First-principles data

| compound | space group | case | method | remark | result |
|---|---|---|---|---|---|
| reaction of Ga(C₂H₅)₂(NH₂) with NH₃ to form Ga(C₂H₅)(NH₂)₂ and C₂H₆ in the gas phase | - | - | transition-state theory with Eckart tunneling on ωB97M-V//ωB97X-D3(BJ) | this method missed its lab check on rates | log10 k at 100 °C (high-pressure limit, k in cm³ molecule⁻¹ s⁻¹) -25.5; log10 k at 200 °C (high-pressure limit, k in cm³ molecule⁻¹ s⁻¹) -23.1; log10 k at 300 °C (high-pressure limit, k in cm³ molecule⁻¹ s⁻¹) -21.3; log10 k at 400 °C (high-pressure limit, k in cm³ molecule⁻¹ s⁻¹) -20.0 |
| polar orthorhombic (Pca21) Hf0.5Zr0.5O2 with Ba on 3.12% of the cation sites and compensating vacancies on 1.56% of the O sites | - | (001) film at -1% biaxial strain, one quasi-random Zr16Hf15BaO63 cell, uniform polarization reversal through the tetragonal structure | HSE06 on r²SCAN+rVV10 geometries | - | calculated bandgap energy (at the transition state) 5.44 eV |
| free-standing (100) slab of polar orthorhombic (Pca21) ZrO₂ with 6 cation layers | - | polar axis c, bare 1×2 supercell (51 Å²), 1 La_Zr and 1 F_O in the second cation layer | LDA on r²SCAN+rVV10 geometries | the same calculation in r2SCAN+rVV10 missed its lab check | E_seg(La) relative to mid-slab sites (negative if the segregated site is preferred) -0.648 eV per La |
| a-GaZnO (Ga:Zn = 2:1) | - | O atom (bonded to 2 Ga and 1 Zn; 3.67 Å from the defect) at an O vacancy (charge +2; the missing O was bonded to 2 Ga and 1 Zn; nearest metals Zn at 1.8 Å, Ga at 2.1 Å, Ga at 2.6 Å, Zn at 3.0 Å and Ga at 3.3 Å) | r²SCAN | such values missed their lab check; a learned potential made the glass | ¹⁷O quadrupolar coupling constant C_Q 2.23 MHz; asymmetry ηQ of the quadrupole coupling tensor 0.30 |
| the reaction CHOH* → CH* + OH* on Al/Cu-terminated η2-CuAl(001) (axes b < c < a) | - | - | harmonic transition-state theory on r²SCAN+rVV10//rev-vdW-DF2 | the same calculation in rev-vdW-DF2 missed its lab check on barriers | log10 of the forward rate constant in s⁻¹ at 200 °C 11.1; log10 of the forward rate constant in s⁻¹ at 300 °C 11.5; log10 of the forward rate constant in s⁻¹ at 400 °C 11.8; log₁₀(k_−1/s⁻¹), reverse step, per site with θ = 1 for each reacting adsorbate, T = 300 °C -3.6 |
| nonpolar orthorhombic Pbcn polymorph of HfO₂ at cation fractions of 6.25% Mg and 6.25% Mo | - | σ = 0, single SQS configuration, Hf₂₈Mg₂Mo₂O₆₄ | r²SCAN+rVV10 | not checked against measurements | shortest pseudocubic lattice parameter 4.877 angstrom; pseudocubic lattice parameter bpc, with apc ≤ bpc ≤ cpc 5.183 angstrom; pseudocubic long-axis length 5.704 angstrom |
| α-quartz GeO₂ | P3₁21 | Mg on the Ge site (Mg_Ge), total magnetic moment 0 μB for q = 0 and 1 μB for q = -1, metastable configuration at q = -1 | HSE | it has rearranged away from the named sites; one vibration describes it poorly; such barriers missed their lab check, and real ones can be far lower | Eb,n (classical, CC diagram, q = 0 before capture) 0.53 eV; height of the crossing point above the initial-state minimum in the configuration coordinate diagram, hole capture at q = -1 2.42 eV |
| W2N | I41/amd | free-standing 0.46 nm diameter [100] nanowire, 6 atoms per repeat, as W4N2 | PBEsol on rescaled r²SCAN geometries | this method missed its lab check on elements' work functions; run without spin, though it may be magnetic | work function Φ 3.64 eV |
| pristine Ni(111) slab | - | band of the antisymmetric Mo-O stretch of O bonded to Mo and Ni (one mode per cell) at the reacting site after the step MoO2Cl2 → MoO2Cl* + Cl*, in-plane cell area of 0.8 nm² | rev-vdW-DF2 | the product may have lower forms | d_avg of the bonds involved in the stretching mode 1.765 angstrom |
| the gas-phase oxygen transfer IrH(CO)3 + N2O → IrH(O)(CO)3 + N2 | - | - | CCSD(T)//ωB97X-D3(BJ) | the same calculation in ωB97M-V missed its lab check on transition metals' reaction enthalpies; a species has a lower, rearranged form | H(products) − H(reactants) at 298 K -102.6 kJ/mol |
| ZrO₂ in the polar orthorhombic Pca2_1 phase | - | (101) film, 0% biaxial strain, homogeneous switching with exchange of the polar and spacer layers | HSE06 on r²SCAN+rVV10 geometries | not checked against measurements; may be too low, as this method's own top may lie elsewhere; another path to the same state is lower | barrier height for polarization switching 44.5 meV per formula unit |
| TaCl₅ adsorbed on Al-terminated Al₃Ta(110) with 17.2 × 10¹⁴ atoms/cm² of predeposited Al | - | in-plane cell area 1.4 nm² | RPBE//rev-vdW-DF2 | the same calculation in rev-vdW-DF2 missed its lab check on clean surfaces; an adsorbed state may be short-lived | Ead (negative = bound) 0.24 eV; ΔΔE_ads vs. clean surface (positive = weaker binding) 1.16 eV |
| (101) surface of α-cristobalite SiO₂ with 4.9 Q³ silanols per nm² | - | reaction O-Zr(C5H5)(NMe2)(OH)* + H2O → O-Zr(C5H5)(OH)2* + HNMe2 (co-reactant's ligand exchange; following O-H* + ZrCp(NMe2)3 → O-Zr(C5H5)(NMe2)2* + HNMe2 and then O-Zr(C5H5)(NMe2)2* + H2O → O-Zr(C5H5)(NMe2)(OH)* + HNMe2; the grafted Zr is bonded to one O of the surface), in-plane supercell area of 1.63 nm² | transition-state theory on RPBE//r²SCAN+rVV10 | r2SCAN+rVV10 missed its lab check on barriers; this method's largest rise lies between other states | log10 reaction rate (s⁻¹ per free site, from the gas, 1 Torr, 400 °C) 2.5; log10(k/s⁻¹) from the adsorbed state at 100 °C 11.3 |
| tetragonal P4mm PbZr₀.₅Ti₀.₅O₃(001) slab between two TiC(001) contacts held at the same potential | - | 17 cation planes thick, ending in (Zr,Ti)O2, ordered alloy, rock-salt TiC strained to fit the film, abrupt single-domain model | PBEsol with a finer k-mesh on r²SCAN+rVV10 geometries | the same calculation in r2SCAN+rVV10 missed its lab check; the electrode is strained by up to 7.7%; carriers spilled into the film in r2SCAN+rVV10, so barriers and fields reflect a pinned band edge, not the interface; includes any change in the interface's bonding | change in the interfacial barrier EC − EF on ferroelectric switching (P away from minus toward the electrode) 1.05 eV |
| (0001) surface of β-Si₃N₄ bearing 6.0 NH₂ and 6.0 NH per nm², with 4.0 NH₂ per nm² replaced by Cl | - | one impact of a neutral 25 eV Ar atom, incident along the surface normal, on a trajectory passing 1.45 Å from the Cl atom 0.3 Å above the top and 1.65 Å from the H atom 0.8 Å below the top, substrate at 0 K | r²SCAN molecular dynamics | one trajectory, not a mean | largest depth attained by Ar along the inward normal from the uppermost host atom (negative above it) 0.31 angstrom; shortest distance reached between the projectile and any chlorine atom 1.95 angstrom; shortest distance reached between the projectile and any hydrogen atom 1.80 angstrom; shortest distance reached between the projectile and any nitrogen atom 1.84 angstrom; shortest distance reached between the projectile and any silicon atom 2.26 angstrom; largest kinetic energy acquired by a recoiling Si atom of the target 2.29 eV |
| dissociation of adsorbed SiH₂Cl into adsorbed SiHCl and H on Si/Ti-terminated C54 TiSi₂(131) (a < b < c setting) | - | - | optB88-vdW//rev-vdW-DF2 | the same calculation in rev-vdW-DF2 missed its lab check | barrier height from the adsorbed reactant to the transition state 0.38 eV |